First-principles data

GaZnTiLi [Pmmm], on the lattice of MgTiZnGa | r2SCAN | average nearest-neighbor distance: 2.770 Å | mean bond length between the Li site and its 12 nearest neighbours: 2.831 Å
Si5C [I-4m2], +2.25% biaxial strain in the (001) plane, other dimensions held | r2SCAN | average nearest-neighbor distance: 2.202 Å | shortest center-to-vertex distance in the Si coordination polyhedron: 2.090 Å | first-shell Si bond distance (max.): 2.321 Å
AlLa3O [Pm-3m], +1.12% shear strain between [110] and [001] | r2SCAN | average nearest-neighbor distance: 2.725 Å | shortest center-to-vertex distance in the Al coordination polyhedron: 3.549 Å | first-shell Al bond distance (max.): 3.577 Å
AlRuTi4C2 [P-6m2], on the lattice of Zr4RuAlC2 | r2SCAN | average nearest-neighbor distance: 2.418 Å | mean bond length between the Ti site and its 3 nearest neighbours: 2.231 Å
IrRh3 [Pm-3m], +3% uniaxial strain along [001], other dimensions held | r2SCAN | average nearest-neighbor distance: 2.694 Å | shortest center-to-vertex distance in the Ir coordination polyhedron: 2.694 Å | first-shell Ir bond distance (max.): 2.735 Å
HgSr2O3 [R-3m] | r2SCAN | average nearest-neighbor distance: 2.261 Å | lattice parameter a: 3.753 Å | c lattice constant: 28.20 Å | mean bond length between the Sr site and its 6 nearest neighbours: 2.559 Å
NaAgCdGeSe4 [I-4], +1% uniaxial strain along [100], other dimensions held | HSE06 | average nearest-neighbor distance: 2.514 Å | shortest center-to-vertex distance in the Cd coordination polyhedron: 2.671 Å | first-shell Cd bond distance (max.): 2.674 Å
CdAg2GeSe2Te2 [C2], +1% uniaxial strain along [010], other dimensions held | r2SCAN | average nearest-neighbor distance: 2.556 Å | shortest center-to-vertex distance in the Te coordination polyhedron: 2.622 Å | first-shell Te bond distance (max.): 2.869 Å
NbMg2O3 [C2/m], on the lattice of Mg2VO3 | PBEsol | average nearest-neighbor distance: 2.051 Å | mean bond length between the Nb site and its 6 nearest neighbours: 2.245 Å
HfTa2Ru3 [P4/mmm], on the lattice of HfZr2Ru3 | r2SCAN | average nearest-neighbor distance: 2.799 Å | mean bond length between the Ta site and its 8 nearest neighbours: 2.788 Å
HfTi3C4 [Cmmm], on the lattice of NbTi3C4 | r2SCAN | average nearest-neighbor distance: 2.165 Å | mean bond length between the Hf site and its 6 nearest neighbours: 2.224 Å
Sn2SrN2 [R-3m], on the lattice of CaSn2N2 | r2SCAN+D3(BJ) | average nearest-neighbor distance: 2.345 Å | mean bond length between the Sr site and its 6 nearest neighbours: 2.574 Å
Sn2AlMgBa [I-4m2], +0.75% shear strain between [001] and [100] | r2SCAN | average nearest-neighbor distance: 3.028 Å | shortest center-to-vertex distance in the Mg coordination polyhedron: 2.870 Å | first-shell Mg bond distance (max.): 2.878 Å
GeSi2 [Imma], +1% uniaxial strain along [010], other dimensions held | r2SCAN | average nearest-neighbor distance: 2.381 Å | shortest center-to-vertex distance in the Ge coordination polyhedron: 2.414 Å | first-shell Ge bond distance (max.): 2.438 Å
SnSi5 [Cmc21], on the lattice of GeSi5 | r2SCAN | average nearest-neighbor distance: 2.327 Å | mean bond length between the Sn site and its 4 nearest neighbours: 2.514 Å
ScSn3C3N [Pm], on the lattice of GaSn3C3N | HSE06 | average nearest-neighbor distance: 2.106 Å | mean bond length between the Sc site and its 4 nearest neighbours: 2.142 Å